Crystal & Case & Functional & Remark & Result \\
\hline
nonpolar o-phase (Pbcn) HfO$_2$ (100) film with 8 layers of metal ions and vacuum on both sides & indexed on a 4.9 × 5.7 × 5.2 Å cell, bare & HSE06 on r²SCAN+rVV10 geometries & this method missed its lab check; the k-mesh can miss a band edge & ionization energy from the bulk VBM averaged over both surfaces 8.88 eV \\
polar o-phase (Pca21) ZrO$_2$ (001) film with 12 layers of metal ions and vacuum on both sides & polar axis c, 1×2 cell, with 1 × (O²⁻ added on the positive face and O²⁻ taken off on the negative face) per 53 Å² cell & one-shot HSE06 on r²SCAN+rVV10 orbitals and geometries & this method missed its lab check; the k-mesh can miss a band edge & IE from the bulk valence band edge (P⁺ face) 8.18 eV; bulk-based ionization potential (IP) of the negative polar face 8.41 eV \\
polar o-phase (Pca21) Hf$_{0.5}$Zr$_{0.5}$O$_2$ (011) film with 8 layers of metal ions and vacuum on both sides & polar axis c, Hf and Zr in alternate planes, with 3 × (O replaced by 2 F) on each face per 37 Å² cell & r²SCAN+rVV10 & the same calculation in HSE06 missed its lab check; the k-mesh can miss a band edge & IE from the bulk valence band edge (P⁺ face) 8.93 eV; bulk-based ionization potential (IP) of the negative polar face 10.13 eV \\
(001) slab in vacuum with 2 cation layers cleaved from bulk α-PbO$_2$-type GeO$_2$ (space group Pbcn) & indexed on a 4.3 × 5.3 × 4.8 Å cell, bare & one-shot HSE06 on r²SCAN+rVV10 orbitals and geometries & not checked against measurements; the film left that phase as it relaxed, and what it became depends on the search; the k-mesh can miss a band edge & average ionization potential of the two surfaces 9.47 eV; E$_{ea}$ averaged over the two sides 4.17 eV; calculated band gap (counting any surface states) 5.30 eV \\
a free-standing (0001) film of 4 cation layers cut from wurtzite (P63mc) AlN & 2×2 cell, with 3 × (OH⁻ added on the positive face and H⁺ added on the negative face) per 33 Å² cell & one-shot HSE06 on r²SCAN+rVV10 orbitals and geometries & this method missed its lab check; sensitive to the arrangement of H; the k-mesh can miss a band edge & IE from the bulk valence band edge (P⁺ face) 6.30 eV; bulk-based ionization potential (IP) of the negative polar face 5.07 eV \\
a free-standing (001) film of 6 cation layers cut from β (C2/m) Ga2O3 & indexed on a 12.2 × 3.0 × 5.8 Å cell, at -2% biaxial strain, bare & one-shot HSE06 on r²SCAN+rVV10 orbitals and geometries & not checked against measurements; the k-mesh can miss a band edge & average ionization potential of the two surfaces 7.96 eV; E$_{ea}$ averaged over the two sides 5.29 eV; calculated band gap (counting any surface states) 2.66 eV \\